hybrid DFT (HSE06) gives substitutional iridium on the ruthenium site in CaRuGa2 (space group R-3m, rhombohedral) (1 in 8) an electronic density of states near the Fermi level (within about 0.4 eV) of 0.375 states/eV per atom.
DFT (r2SCAN) predicts that the neutral hafnium vacancy (site 6 of 6) in Hf6TiC5N2 (space group Cm, monoclinic) (42-atom cell) has an electronic density of states near the Fermi level (within about 0.4 eV) of 0.155 states/eV per atom.
r2SCAN+rVV10 predicts that substitutional molybdenum on the niobium site in CaNb2Ru3 (space group P4/mmm, tetragonal) (1 in 8) has an electronic density of states near the Fermi level (within about 0.4 eV) of 0.780 states/eV per atom.
hybrid DFT (HSE06) predicts that Pd7Au6Sn3 (space group P4/mmm, tetragonal) has an electronic density of states near the Fermi level (within about 0.4 eV) of 0.294 states/eV per atom.
hybrid DFT (HSE06) gives substitutional niobium on the vanadium site in TiVMo6 (space group P4/mmm, tetragonal) (1 in 4) an electronic density of states near the Fermi level (within about 0.4 eV) of 0.518 states/eV per atom.
hybrid DFT (HSE06) gives substitutional lead on the gallium site in SrAg3Ga2 (space group P6/mmm, hexagonal) (1 in 12) an electronic density of states near the Fermi level (within about 0.4 eV) of 0.391 states/eV per atom.
DFT-PBEsol predicts that Mo2C (space group P-31m, trigonal) has an electronic density of states near the Fermi level (within about 0.4 eV) of 0.637 states/eV per atom.
r2SCAN-L predicts that the neutral manganese vacancy in Ta2Mn (space group I4/mmm, tetragonal) (27-atom cell) has an electronic density of states near the Fermi level (within about 0.4 eV) of 0.493 states/eV per atom.